Simulation summary

Rb2Si2Se5 (C2/c, monoclinic); evGW0@r2SCAN; calculated band gap: 4.4 eV
bromoform (CHBr3) (P6_3, hexagonal); HSE06+BSE; binding energy of the lowest direct exciton: 2.082 eV; energy of the lowest bright exciton: 3.399 eV; refractive index at 589 nm with excitons: 1.990